Computed values

According to DFT-r2SCAN, a Ga atom (bonded to 4 O at 1.84 to 1.86 Å) in amorphous InGaZnO4 of low density (5.53 g/cm³) (defect-free, quenched sample 8) (remark: such values missed their lab check; a learned potential made the glass; the sign means little, as η is near 1) has a ⁷¹Ga quadrupolar coupling constant C_Q of -6.9 MHz and a quadrupolar asymmetry parameter ηQ of 0.98.